With HSE06, we obtain for an added F atom (bonded to 1 Hf at 1.93 Å; 0.6 Å into the amorphous SiO2 from the interface) at an O vacancy with added 2 F (charge +1; spin moment 1 μB; at the interface) in a stack of (100)-oriented orthorhombic Hf0.5Zr0.5O2 on amorphous SiO2 (remark: one small model of the interface; the alloy is an ordered stand-in) a ground-state F partial charge from intrinsic atomic orbitals of -0.50 e.